Ta4RuNi (space group I422, no. 97), (100)-oriented surface, 6.3-Å-thick slab / PBE / surface energy: 2.65 J/m2
NaLi6Sc (space group R-3m, no. 166), (10-10)-oriented surface, 4.3-Å-thick slab / PBEsol / density of states within about 0.2 eV of the Fermi level: 0.926 states/eV per atom